First-principles data

Formula & Theory & Remark & Result \\
\hline
gas-phase reaction SiI3OC(CH3)(CHC(CH3)(O)) → CH3C(O)CHCCH2 + SiI3OH & r2SCAN+rVV10//PBE0-D3(BJ) & the same calculation in ωB97M-V missed its lab check on main-group barriers & activation enthalpy at 298 K (one step) 292.8 kJ/mol \\
gas-phase oxidative addition Ir(MeCp) + CH3OH → IrH(CH3O)(MeCp) & PBE0-D3(BJ)//ωB97X-D3(BJ) & the same calculation in ωB97M-V missed its lab check on activation energies; strong spin-orbit coupling is left out & activation enthalpy at 298 K (from separated reactants, triplet path) -49.5 kJ/mol \\
gas-phase reaction W(NEt2)6 + NH3 → W(NH2)(NEt2)5 + HNEt2 & ωB97M-V//PBE0-D3(BJ) & not checked against measurements; the barrier from the reactants' complex may be much higher & activation enthalpy at 298 K (one step, from separated reactants) 277.9 kJ/mol; Gibbs energy of activation at 298 K and 1 bar (one step, from separated reactants) 331 kJ/mol; Gibbs energy of activation at 500 K and 1 bar (one step, from separated reactants) 365 kJ/mol; Gibbs energy of activation at 700 K and 1 bar (one step, from separated reactants) 398 kJ/mol \\
gas-phase formation of WCl₄I and SiH₂ClI from WCl₅ and SiH₂I₂ via ligand exchange & ωB97M-V//ωB97X-D3(BJ) & not checked against measurements; strong spin-orbit coupling is left out & activation enthalpy at 298 K (from separated reactants, doublet path) 52.6 kJ/mol \\